Calculated properties

At the PBEsol level, Ag3Al5 (Amm2, orthorhombic) (ε_[001] = +1.5%, uniaxial) shows a length of lattice vector a of 2.878 angstrom, a b-axis lattice constant of 7.946 angstrom, a cell parameter along the c axis of 11.41 angstrom, a density of 5.835 g/cm3, an average nearest-neighbor distance of 2.785 angstrom and a d_min(Al–first shell) of 2.771 angstrom.